* tetragonal thallium tetracyanoborate (TlBC$_4$N$_4$) (I4$_1$/a): r²SCAN+SOC hole-band spin splitting 0.00 meV, valence-band spin-splitting coefficient α 0.00 eV Å, conduction band spin-splitting energy 0.00 meV, spin-splitting parameter α of the conduction band 0.00 eV Å
* cubic K$_2$CaMgH$_6$ (Fm$\bar{3}$m): r²SCAN d$_{NN}$(Mg–H) 1.98 Å, d$_{NN}$(Ca–H) 2.23 Å, d$_{NN}$(K–H) 2.98 Å
* triclinic C$_{15}$H$_{13}$Cl$_2$NOS (P$\bar{1}$): r²SCAN+rVV10 enthalpy of formation -0.06 eV per atom
* C6H16N2O10Te2V2 (P-1): r²SCAN+rVV10 band gap pressure coefficient -40.9 meV/GPa, theoretical ∂E$_g$/∂(ln V) 1.08 eV, theoretical volume deformation potential of the minimum direct band gap 0.95 eV, hydrostatic bulk modulus 26.3 GPa